amorphous indium-gallium oxide (1:5 In:Ga), O atom (bonded to 1 In and 2 Ga; 3.92 Å from the defect) at an O vacancy (charge 0; the missing O was bonded to 3 Ga; nearest metals Ga at 1.9 Å, Ga at 2.2 Å, Ga at 2.4 Å, Ga at 2.6 Å and Ga at 3.9 Å) / LAK on r2SCAN geometries (remark: such values missed their lab check; a learned potential made the glass) / C_Q (e²qQ/h) of ¹⁷O: 5.88 MHz
amorphous indium-zinc oxide (2:1 In:Zn), O atom (bonded to 1 In and 3 Zn; 2.81 Å from the defect) at an O vacancy holding two H (charge +2; as one H on metal and a hydroxyl; the missing O was bonded to 1 In and 2 Zn; nearest metals Zn at 1.7 Å, In at 2.1 Å, Zn at 2.5 Å, In at 3.4 Å and In at 3.5 Å) / HSE06 on r2SCAN geometries (remark: such values missed their lab check; a learned potential made the glass) / C_Q (e²qQ/h) of ¹⁷O: 3.69 MHz
amorphous In-Ga-Zn oxide (In:Ga:Zn = 2:3:1), O atom (bonded to 2 In and 1 Ga; 3.32 Å from the defect) at an O vacancy holding two H (charge +2; as one H on metal and a hydroxyl; the missing O was bonded to 1 In and 2 Ga; nearest metals Ga at 1.9 Å, In at 2.1 Å, Ga at 2.5 Å, In at 3.1 Å and Ga at 3.5 Å) / r2SCAN (remark: such values missed their lab check; a learned potential made the glass) / C_Q (e²qQ/h) of ¹⁷O: 5.40 MHz / η (EFG): 0.26
a-InGaZnO (In:Ga:Zn = 3:2:1), O atom (bonded to 3 In and 1 Ga at 1.96 to 2.24 Å), pristine structure from quench run 7 / LAK on r2SCAN geometries (remark: such values missed their lab check; a learned potential made the glass) / C_Q (e²qQ/h) of ¹⁷O: -1.06 MHz
amorphous gallium-zinc oxide (1:1 Ga:Zn), O atom (bonded to 2 Ga and 1 Zn; 2.71 Å from the defect) at an O vacancy holding one H (charge +1; as H on metal; the missing O was bonded to 2 Ga and 1 Zn; nearest metals Ga at 1.5 Å, Ga at 2.1 Å, Zn at 2.3 Å, Ga at 3.3 Å and Ga at 3.4 Å) / HSE06 on r2SCAN geometries (remark: such values missed their lab check; a learned potential made the glass) / C_Q (e²qQ/h) of ¹⁷O: 4.67 MHz
a-InGaZnO (In:Ga:Zn = 2:1:1), O atom (bonded to 2 In, 1 Ga and 1 Zn; 3.98 Å from the defect) at interstitial H (charge +1; as a hydroxyl; nearest metals Zn at 2.5 Å, In at 2.6 Å, Zn at 2.7 Å, Ga at 2.9 Å and Zn at 2.9 Å) / LAK on r2SCAN geometries (remark: such values missed their lab check; a learned potential made the glass; includes a lasting rearrangement of the glass) / C_Q (e²qQ/h) of ¹⁷O: 2.57 MHz
amorphous indium-zinc oxide (1:2 In:Zn), O atom (bonded to 1 In and 3 Zn; 3.37 Å from the defect) at an O vacancy (charge +2; the missing O was bonded to 1 In and 3 Zn; nearest metals Zn at 2.0 Å, Zn at 2.1 Å, Zn at 2.5 Å, In at 2.8 Å and In at 2.9 Å) / r2SCAN (remark: such values missed their lab check; a learned potential made the glass; includes a lasting rearrangement of the glass) / C_Q (e²qQ/h) of ¹⁷O: -2.99 MHz / η (EFG): 0.68
amorphous indium-gallium oxide (2:1 In:Ga), O atom (bonded to 2 In and 1 Ga; 2.80 Å from the defect) at an O vacancy (charge 0; the missing O was bonded to 2 In and 2 Ga; nearest metals Ga at 1.6 Å, In at 2.1 Å, Ga at 2.2 Å, In at 2.4 Å and Ga at 3.4 Å) / r2SCAN (remark: such values missed their lab check; a learned potential made the glass; the structure isn't a minimum in HSE06) / C_Q (e²qQ/h) of ¹⁷O: 5.32 MHz / η (EFG): 0.85